First-principles data

## titanium disilicide (Fddd, no. 70), titanium-site magnesium, Δμi ≤ 0 and vacancy E_f ≥ 0 as the only bounds on the rich limits, no limits from other compounds
PBEsol on r2SCAN geometries results
remark: not checked against measurements
solution energy of Mg under Ti-rich conditions, relative to bulk Mg: 3.07 eV
solution energy of Mg under Si-rich conditions, relative to bulk Mg: 1.06 eV

## aqueous species Ti(H₃SiO₄)(OH)(H₂O)₄²⁺, octahedral, singlet, ligand bound by 1 O, protonated at O ×3; ligand, in any protonation state: silicate
B3LYP-D4/C-PCM with no outer waters results
d(Ti–O_ligand): 1.790 Å
titanium–hydroxide bond length: 1.771 Å
shortest Ti–OH2 bond length: 2.055 Å
largest Ti–Ow bond distance: 2.152 Å

## Be-doped rutile TiO₂ with 1 Be replacing Ti and 1 O vacancy per 12 formula units, stress-free P1 cell, most stable atomic arrangement found, axes from the ideal rutile unit cell (a ≤ b)
DFT-PBEsol results
remark: the same calculation in r2SCAN+rVV10 missed its lab check; the cell is polar, so this may be a frozen ferroelectric's response; undoped rutile TiO2 comes out much too soft
soft-mode frequency ωs in the a direction: 79 cm^-1
soft phonon frequency for polarization along b: 82 cm^-1
frequency of the soft mode polarized along c: 33 cm^-1
soft-mode fraction of the ionic dielectric constant along a: 0.27
relative contribution of the soft mode to the lattice dielectric constant along b: 0.25
relative contribution of the soft mode to the lattice dielectric constant along c: 0.29

## gas-phase reaction Co(acac)3 + H2 → CoH(acac)2 + Hacac, acac: acetylacetonato
ωB97M(2)//PBE0-D3(BJ) results
remark: not checked against measurements
reaction enthalpy at 298 K: 91.4 kJ/mol